{"formula": "Mg impurity in a Σ13 [001](510) symmetric tilt boundary of BCC Mo", "case": "1.32 solute atoms per nm²", "xc": "RPBE", "remark": "the same calculation in r2SCAN missed its lab check", "most negative segregation energy among the sites, from the most stable site in bulk Mo (negative = attractive) [eV]": -0.79}